First-principles data

## m-HfO2, P-on-O substitution, charge 0, spin 1/2, on the O site with 3 Hf at a mean 2.08 Å, about C1 symmetry, nucleus: Hf with 6 O at 2.03 to 2.24 Å and 1 P at 2.75 Å, 2.75 Å from the atom with the most spin
HSE06 results
remark: this charge is never the stable one; the isotropic part lacks core polarization
¹⁷⁷Hf HFC principal value A_ii (lowest in magnitude): 20.2 MHz
hafnium-177 hyperfine interaction tensor eigenvalue with the middle absolute value: 20.5 MHz
largest-magnitude principal value of the ¹⁷⁷Hf hyperfine tensor: 29.3 MHz

## the gas-phase ion-pair formation e⁻ + C2F3Br → CFBr⁺ + CF2⁻ + e⁻, parent molecule: bromotrifluoroethylene
PBE0-D3(BJ)//ωB97X-D3(BJ) results
remark: not checked against measurements
thermodynamic energy threshold E_thr at 0 K: 13.21 eV

## zinc blende GaN doped with Si on 12.5% of cation sites, charge-compensated by cation vacancies on 4.17% of cation sites, stress-free, one quasi-random Ga40Si6N48 cell
r2SCAN+rVV10 results
effective coordination number of Ga: 3.9
mean bond length around Ga: 1.937 Å
effective coordination number of Si: 3.9
mean bond length around Si: 1.761 Å
effective coordination number of N: 3.7
mean bond length around N: 1.903 Å

## AlAs, Cl-on-As substitution, charge +2, no free-carrier scattering, 1e20 defects/cm³
PBEsol (partly with r2SCAN force constants) + T-matrix and Boltzmann transport results
remark: the same calculation in r2SCAN missed its lab check on dopants that give free carriers; rough, as an atom is too loosely held to be harmonic
LTC at 300 K with the defect modelled solely by its mass difference ΔM: 54.0 W/mK